DFT results

InGaZnO₄ (amorphous, quench rate = 3 K/ps), O atom (bonded to 2 In and 1 Zn; 3.75 Å from the defect) at interstitial H (charge -1; as H on metal; nearest metals Zn at 1.8 Å, Zn at 2.0 Å, Ga at 2.0 Å, Ga at 2.8 Å and Zn at 3.1 Å)
functional: r²SCAN
remark: such values missed their lab check; a learned potential made the glass; usually not the lowest form at this charge
nuclear quadrupole coupling constant C_Q of ¹⁷O: 5.24 MHz
electric-field-gradient (EFG) asymmetry η: 0.46